First-principles data

formula; symmetry; case; functional; remark; result
Dy2Ti2O7; Fd-3m; -; HSE06; 4f levels left out; theoretical E_gap 4.49 eV
hafnium telluride Hf5Te4; I4/m; -; r2SCAN+rVV10; -; magnetic moment per atom 0.00 Bohr magnetons per atom
MgCd2Te3; Cc; gap: G0W0; r2SCAN with the gap of G0W0@r2SCAN, with independent particles; -; "max. principal optical refractive index extrapolated to zero photon energy 2.45; Wemple–DiDomenico oscillator energy 5.3 eV"
BO9V5; Cmc21; -; r2SCAN+U; -; average volume per atom 13.0 A^3/atom
ZrB; R-3m; -; optB86b-vdW; -; average volume per atom 13.8 A^3/atom
Nd2Co5B4; Fmmm; -; r²SCAN; 4f moments left out; "largest local moment 0.80 μB; magnetization 0.06 T; magnitude of the spin polarization at the Fermi level 46 %; ferromagnetic stabilization energy relative to the lowest competing magnetic order 14 meV per magnetic atom"
manganese cobalt gallium germanide Mn2Co4GaGe; R-3m; -; r²SCAN; -; bulk modulus 203 GPa
lanthanum tin oxide La2SnO5; Pnma; (101) surface; r²SCAN; -; specific surface energy 0.91 J m⁻²
strontium magnesium chloride SrMgCl4; I41/a; -; r²SCAN; -; formation energy -2.48 eV per atom
cesium gold phosphide Cs3Au3P2; R-3m; -; a thermal average over PBEsol's bands (fitted to HSE06's, with spin-orbit coupling); -; m*h,cond (HSE06 bands) 0.899 m_e
intermetallic Li5Sn2; R-3m; -; the Boltzmann equation for a metal (r2SCAN, scaled by Ziman's formula, with PBEsol's spin-orbit correction); -; phonon contribution to the resistivity at 77 K from Ziman's formula with the r2SCAN functional and any spin-orbit coupling (SOC) correction 2.67 μΩ-cm
tin vanadium oxide SnVO4; Cmmm; -; r2SCAN+U; -; "r2SCAN+U BTE phonon MFP at 50% thermal conductivity accumulation at 300 K 33.6 nm; r2SCAN+U BTE 4ph share of heat-carrying phonon scattering at T = 300 K 6.0 %"
Au3HfTe4; P-43m; -; HSE06; "without scattering by electrons; metallic, and in good metals electrons carry most of the heat; the lattice part leaves out scattering by electrons, so may be too high"; "phonon thermal conductivity along a at 300 K from the BTE with HSE06 force constants 1.46 W/m·K; κ_lat along the b axis at 300 K from the phonon Boltzmann equation in HSE06 1.46 W/m·K; lattice thermal cond. κ_latt ∥ c (T = 300 K, HSE06, Boltzmann eq.) 1.46 W/m·K; mean lattice contribution to the thermal conductivity at 300 K with all elements monoisotopic (Boltzmann equation, HSE06) 1.46 W/m·K; phonon thermal conductivity in the direction of highest conductivity at 300 K from HSE06 Boltzmann transport calculations 1.46 W/m·K"
CuGaSTe; I212121; -; HSEsol; -; εs 10.4
CdMg2S2Se; P3m1; -; r2SCAN+rVV10; -; average volume per atom 19.3 A^3/atom
vanadium digermanide; P6222; -; r²SCAN; -; bulk modulus 145 GPa